Computed values

H interstitial in the interfacial region of HfO2 on In-terminated (001) InP, 0.5 Å into the amorphous HfO2 from interface 2, the lower cation-terminated (001) face of InP against HfO2, bonded to 1 H at charge +1, bonded to 1 Hf + 1 In at charge -1 | HSE (remark: one site in one model; the defect moves or rebonds away from this site; a charge may be bound only by the small cell; this method missed its lab check) | 115In isotropic hyperfine interaction at the main spin-bearing atom, charge state 0 3968.0 MHz
the aqueous reaction SiF2(NHSiH3)2 + H2O2 → SiH3(NH2) + SiF2(OOH)(NHSiH3), undissociated molecules at 1 mol/L in pure water, no explicit solvent | ωB97M-V/SMD//B3LYP-D4 (remark: checked against only a few measurements) | ΔG of reaction (25 °C) -0.6 kJ mol⁻¹ | electronic energy of reaction 5.6 kJ mol⁻¹
one phosphorus atom adsorbed on a 1T-phase ZrS2 monolayer | rev-vdW-DF2 (remark: not checked against measurements) | adatom adsorption energy E_ads (gas-phase atom as zero, negative if bound) -1.752 eV
Ga vacancy with added 2 H near the interface of pseudomorphic Al0.25Ga0.75N on GaN(0001), 4.2 Å into the Al0.25Ga0.75N from interface 1, the Ga face, (0001), of GaN against Al0.25Ga0.75N | r²SCAN (remark: one site in one model; shallow levels aren't counted; a broken-symmetry spin state) | energetically favoured charge state with EF at the top of the GaN valence band 1 e | stable charge state at the CBM of GaN -1 e
reaction Si2H6* + Cl* → SiH3SiH2* + HCl* on Ni-terminated δ-Ni2Si(100) (axes b < a < c) precovered with 5.7 Cl per nm², surface cell area 1.05 nm² | r²SCAN+rVV10//rev-vdW-DF2 (remark: not checked against measurements; the layer rearranges into a higher form than its reference, and a lower one may exist; it may split as it lands; an adsorbed state may be short-lived; an adsorbate has partly split) | reaction energy with each species adsorbed separately -0.14 eV
gas-phase dissociative ionization e⁻ + SnH3(SMe) → SnH3 + SMe⁺ (rearranged) + 2 e⁻ | ωB97M-V//ωB97X-D3(BJ) (remark: not checked against measurements) | thermodynamic threshold (T = 0 K) 10.74 eV
LiF(100), reaction Li* + F* + N2H4(g) → Li vacancy + LiF(N2H4)(g) at a top Li atom (originally bonded to 5 F), 1.18 nm² surface cell | rev-vdW-DF2//r²SCAN+rVV10 (remark: not checked against measurements) | net reaction energy per atom removed 2.80 eV
ZrO2 (space group P21/c), monoclinic baddeleyite phase, a < b < c, β = 99°, sheared on the (110) plane in the [001] direction, other stresses relaxed to zero | r²SCAN | true shear stress at a shear strain of 13.1% 9.63 GPa
elementary step MoO2Br2* → MoOBr2* + O* on B-covered Mo(321) with 16.2 preadsorbed B atoms per nm², surface cell area 1.11 nm² | harmonic transition-state theory on optB88-vdW//rev-vdW-DF2 (remark: the same calculation in rev-vdW-DF2 missed its lab check on clean surfaces' barriers; it may split as it lands; the barrier may be too high, as the path starts above the reactants' lowest state; the surface itself rearranges; the layer rearranges into a higher form than its reference, and a lower one may exist; the search may have missed a lower arrangement of the layer; a lower path, on which other bonds change too, may exist; may be too fast, as any rise to the separated fragments isn't counted; further bonds break past the saddle) | log₁₀ of the forward rate constant kf (s⁻¹) at 200 °C 3.2 | log₁₀ of the forward rate constant kf (s⁻¹) at 300 °C 5.0 | log₁₀ of the forward rate constant kf (s⁻¹) at 400 °C 6.3
the aqueous cleavage of the Si-As bond of SiH2(OH)-AsH2 (a cluster model of arsenic-doped silicon) by HF with H3O⁺, 3 further explicit waters, etchant at 1 mol/L, its parts already together, associative path | r²SCAN-D4/SMD//B3LYP-D4 (remark: this method missed its lab check; in ωB97M-V/SMD it lies below a neighboring minimum, so is no barrier from that side) | Gibbs free energy of TS3 (H transfer) relative to the separated reactants at 25 °C 28.9 kJ mol⁻¹
BN (space group F-43m), H interstitial at the perfect screw (0°) dislocation, 1/2⟨110⟩ Burgers vector, ⟨110⟩ line direction, most stable core configuration found, defect spacing 10.2 Å along the line | r²SCAN (remark: this method missed its lab check in Si) | dislocation binding energy of the defect with charge +1, positive if attractive 2.88 eV | dislocation binding energy of the defect with charge 0, positive if attractive 3.78 eV | dislocation binding energy of the defect with charge -1, positive if attractive 4.39 eV
amorphous In-Ga-Zn-O (In:Ga:Zn = 2:1:2), Zn atom (bonded to 4 O; 3.57 Å from the defect) at interstitial H (charge -1; as H on metal; nearest metals Zn at 1.7 Å, Zn at 1.7 Å, In at 3.2 Å, In at 3.2 Å and Zn at 3.5 Å) | r²SCAN (remark: not checked against measurements; a learned potential made the glass; usually not the lowest form at this charge; without the cell's charged background, about 0.2 eV higher per unit of positive charge; with the core hole its sign may differ) | ΔEB(Zn 1s, initial state) with respect to the pristine-film Zn average 0.61 eV | initial-state contribution to the Zn 1s binding energy shift, referenced to the same atom with no defect present -0.01 eV